DFT results

Q: What does DFT-PBE give for BeZn2 (space group Amm2, orthorhombic)?
A: The longest Zn bond length in the first coordination shell is 2.882 Å.

Task: estimate the DFT-PBEsol result for MgNiZn (space group Imma) (-0.75% uniaxial strain along [100]).
Answer: longest Zn bond length in the first coordination shell 2.445 Å and average transverse strain 0.195 %

Q: What does DFT-PBEsol give for MgZnW2O8 (space group P2, monoclinic) (-2.4% uniaxial strain along [001])?
A: The longest Zn bond length in the first coordination shell is 2.214 Å and the average transverse strain is 0.801 %.

Q: What does DFT (r2SCAN) give for SnZnSeTe (space group Pm) (-2% biaxial strain in the (001) plane)?
A: The longest Zn bond length in the first coordination shell is 2.573 Å.

Task: estimate the DFT-PBEsol result for ZnC2Se2 (space group Pc, monoclinic) (+1.2% biaxial strain in the (010) plane).
Answer: longest Zn bond length in the first coordination shell 2.529 Å and strain perpendicular to the (010) plane -0.820 %

Q: What does DFT (r2SCAN) give for Mg2ZnHgSTe3 (space group Pmm2, orthorhombic) (-1% biaxial strain in the (001) plane)?
A: The longest Zn bond length in the first coordination shell is 2.630 Å and the strain perpendicular to the (001) plane is 1.305 %.

Q: What does DFT (r2SCAN) give for MgZnO2 (space group Cm, monoclinic) (+2.4% uniaxial strain along [010])?
A: The longest Zn bond length in the first coordination shell is 1.995 Å and the average transverse strain is -0.889 %.

Q: What does DFT-PBEsol give for CdZn5S3Se3 (space group Cm) (-1% biaxial strain in the (001) plane)?
A: The longest Zn bond length in the first coordination shell is 2.456 Å and the strain perpendicular to the (001) plane is 1.023 %.

Task: estimate the DFT-PBE result for PdNi2ZnSb4 (space group P2/m, monoclinic) (-1.5% biaxial strain in the (100) plane).
Answer: longest Zn bond length in the first coordination shell 2.851 Å and strain perpendicular to the (100) plane 1.391 %

Q: What does DFT-PBEsol give for MgZnSnO4 (space group Imma) (+3% biaxial strain in the (001) plane)?
A: The longest Zn bond length in the first coordination shell is 2.148 Å and the strain perpendicular to the (001) plane is -3.937 %.

Task: estimate the DFT-PBE result for Pb6CdZnSe8 (space group P2/m, monoclinic) (+1.5% biaxial strain in the (001) plane).
Answer: longest Zn bond length in the first coordination shell 2.455 Å and strain perpendicular to the (001) plane -0.807 %

Q: What does DFT-PBEsol give for MgZn2O3 (space group Cc, monoclinic) (-4.5% uniaxial strain along [001])?
A: The longest Zn bond length in the first coordination shell is 1.994 Å and the average transverse strain is 1.561 %.